DFT results

Calculations on an O atom (neighbours Zn at 1.93 Å (which has 5 O), Zn at 1.96 Å (4 O), Zn at 2.13 Å (4 O), In at 2.36 Å (6 O)) in glassy InGaZnO4 (non-defective cell, melt-quench realization 8, spectrum broadened by 1 eV, photon energies calibrated using the experimental ZnO peak) with LAK with a full core hole on r2SCAN geometries (remark: such values missed their lab check; a learned potential made the glass) yield an onset of the O K-edge absorption (where the cross-section reaches 0.25 Mb) of 531.48 eV, a centroid of the O K-edge absorption (over 528 to 548 eV) of 538.42 eV, a peak energy of the O K-edge absorption (1st of 3 peaks) of 533.4 eV, a peak energy of the O K-edge absorption (2nd of 3 peaks) of 537.6 eV and a peak energy of the O K-edge absorption (3rd of 3 peaks) of 541.0 eV.